ScPd2Ga in P63/mmc was studied in DFT (r2SCAN), where its permittivity at 633 nm (ε1) equals -1.0 and its permittivity at 633 nm (ε2) equals 7.8. Within DFT (r2SCAN), ScZr2NiCu2Al3 in Amm2 is found to have a permittivity at 633 nm (ε1) of 0.71 and a permittivity at 633 nm (ε2) of 20. Within DFT (r2SCAN), orthorhombic Sn3Nb12Te in Pmmm is found to have a permittivity at 633 nm (ε1) of 2.9 and a permittivity at 633 nm (ε2) of 28. tetragonal BiAg4Mg5 in P4/mmm was studied in DFT (r2SCAN), where its permittivity at 633 nm (ε1) equals -26 and its permittivity at 633 nm (ε2) equals 17. Within DFT (r2SCAN), ScZr5In2 in Pbam is found to have a permittivity at 633 nm (ε1) of -6.4 and a permittivity at 633 nm (ε2) of 21. Within DFT (r2SCAN), trigonal Rh3MgSc2 in P-3m1 is found to have a permittivity at 633 nm (ε1) of -6.6 and a permittivity at 633 nm (ε2) of 13. rhombohedral PtPd3Se8 in R-3m was studied in r²SCAN+rVV10, where its permittivity at 633 nm (ε1) equals 8.3 and its permittivity at 633 nm (ε2) equals 22. Ba3Pd4Ag2 in C2/m was studied in DFT (r2SCAN), where its permittivity at 633 nm (ε1) equals 3.1 and its permittivity at 633 nm (ε2) equals 12.